With GW (G0W0 from PBEsol), we obtain for Sr2OTe [P4/nmm] (at 2 GPa) a strong-absorption onset (α = 10 μm⁻¹) of 4.188 eV, a spectral reflectance at 589 nm of 14.53 %, a refractive index at 589 nm of 2.232, an extinction coefficient at 589 nm of 0.000, a refractive index at 193 nm of 2.395 and an extinction coefficient at 193 nm of 1.290.

With r2SCAN, we obtain for Cl6 Co1 Ti1 [R-3] (constrained to the MnTiCl6 lattice) a strong-absorption onset (α = 10 μm⁻¹) of 2.080 eV, a spectral reflectance at 589 nm of 27.31 %, a refractive index at 589 nm of 3.094, an extinction coefficient at 589 nm of 0.517, a refractive index at 193 nm of 1.560 and an extinction coefficient at 193 nm of 0.559.

Calculations on Al2 Mg1 O6 Sn1 [P-3m1] with HSE06+D3 yield a strong-absorption onset (α = 10 μm⁻¹) of 6.315 eV, a spectral reflectance at 589 nm of 6.854 %, a refractive index at 589 nm of 1.709, an extinction coefficient at 589 nm of 0.008, a refractive index at 193 nm of 1.927 and an extinction coefficient at 193 nm of 0.174.

With HSE06, we obtain for Ge1 Pd1 S1 [Pca21] ((010)-plane biaxial strain: +1.5%, cell clamped out of plane) a strong-absorption onset (α = 10 μm⁻¹) of 1.242 eV, a spectral reflectance at 589 nm of 47.33 %, a refractive index at 589 nm of 4.724, an extinction coefficient at 589 nm of 1.764, a refractive index at 193 nm of 1.653 and an extinction coefficient at 193 nm of 1.835.